First-principles data

crystal & symmetry & system & theory & remark & result & experiment \\
\hline
CdGeFe4O8 & F-43m & - & PBE & - & formation energy from the elements -1.19 eV per atom & - \\
FeNiB$_2$ & No. 119 & (1 0 0) slab, 5.9 Å thick & PBE & - & workfunction 4.88 eV & - \\
Sn$_9$Si & No. 8 & neutral vacant Sn site (Vac$_\text{Sn}$) (site 5 of 9), supercell size: 30 atoms & r²SCAN & - & DOS near E$_F$ (about ±0.4 eV) 0.279 states/eV per atom & - \\
CdZnNBr & R3m & (11-20) surface, 3.5 Å film & revPBE+D3(BJ) & - & E$_{surf}$ 0.94 J m-2 & - \\
InAlCO & No. 156 & - & MACE-MPA-0 (machine-learned potential) & without LO-TO splitting & top zone-centre optical mode 561 1/cm & - \\
TaSiC$_2$ & No. 156 & neutral vacant C site (Vac$_\text{C}$) (next to 4 Ta), supercell size: 32 atoms & PBE & - & DOS near E$_F$ (about ±0.4 eV) 0.231 states/eV per atom & - \\
Co2CrSi & Fm-3m & - & PET-OMat-S (machine-learned potential) & - & average volume per atom 11.2 Å³/atom & - \\
FeNiAs4 & R-3m & (11-20) surface, 6.1 Å film & rSCAN & doubtful: it includes the strain energy of another functional's geometry & E$_{surf}$ 0.53 J m-2 & - \\
copper chromium disulfide (CuCrS$_2$) & No. 160 & (11$\bar{2}$0) slab, 3.5 Å thick & r²SCAN & - & average distance from each atom to its closest neighbor 2.223 Å; slab thickness d between the centres of the outermost atoms 2.028 Å; shortest interatomic contact 2.195 Å & - \\
zincblende aluminium phosphide & No. 216 & Ga substitutional on Al (Ga$_\text{Al}$), 1/16 substitution & HSE06@PBE & - & theoretical width of the largest electronic gap close to E$_F$ 2.335 eV; theoretical E$_{LUMO}$ − E$_{HOMO}$ 2.335 eV & undoped AlP (F-43m): band gap 2.45 eV (300 K, indirect) \\
CuAu-ordered Ga$_2$PAs & - & neutral Ga antisite on the As site (Ga$_\text{As}$), 32 atoms per supercell, pure elements as reference & PBEsol & - & defect formation energy 2.19 eV & - \\
SiC$_3$ & No. 44 & - & WC & doubtful: it includes the strain energy of another functional's geometry & mixing enthalpy (reference states: Si and C, both in space group P63/mmc) 335.9 meV/atom & - \\